First-principles data

Calculations on an Au_Si-Se_Si pair in Si (charge 0, spin 1/2, about Cs symmetry, nucleus: Si with 3 Si at 2.32 to 2.36 Å and 1 Au at 2.37 Å, 2.37 Å from the atom with the most spin, mean of 2 alike) with r2SCAN on HSE06 geometries (remark: sensitive to the k-mesh; the isotropic part lacks core polarization) yield an isotropic ²⁹Si hyperfine coupling a of -106 MHz and an axial ²⁹Si hyperfine coupling b (A∥ = a + 2b) of -21.1 MHz.